First-principles data

1. Cu2HgSe3SnTe (Cm, #8): r2SCAN+rVV10 permittivity at 633 nm (ε1) 7.6, permittivity at 633 nm (ε2) 6.5
2. IrNiSi4Y2 (Amm2, #38): r2SCAN shear modulus 56.2 GPa, Young's modulus 148 GPa, Poisson ratio 0.32, density 6.60 g/cm³, hydrostatic bulk modulus 132 GPa, universal anisotropy index 0.39
3. CoMoNi2 (Cmcm, #63): r2SCAN mean Bader basin volume (Mo) 13.0 Å³, mean Bader basin volume (Co) 11.0 Å³, mean Bader basin volume (Ni) 11.2 Å³
4. GdYCr2O8 (I-4m2): r2SCAN+U mean Bader charge (Gd) 2.24 e, mean Bader charge (Y) 2.31 e, mean Bader charge (Cr) 2.12 e, mean Bader charge (O) -1.10 e
5. FeBr2·4H2O (P21/c, #14): r2SCAN+U+rVV10 electron mass (along b) 16 m_e, electron mass (along a) 33 m_e
6. HfCoIn (Cmcm): r2SCAN field gradient Vzz (Hf) 18.5 ×10²¹ V/m², field gradient's asymmetry (Hf) 0.82, quadrupole coupling size (Hf) 1506 MHz, highest NQR line (Hf) 299 MHz, field gradient Vzz (Co) 8.18 ×10²¹ V/m², field gradient's asymmetry (Co) 0.23
7. NiO12Os3Rb2 (C2, #5): r2SCAN states at Fermi level with spin-orbit coupling 0.23 per eV per atom, cohesive energy with spin-orbit coupling 4.84 eV/atom
8. Ca2AlNbO6 (C2/m): r2SCAN hole mass (along b) 1.2 m_e, hole mass (along c) 1.3 m_e, hole mass (normal to the bc plane) 20 m_e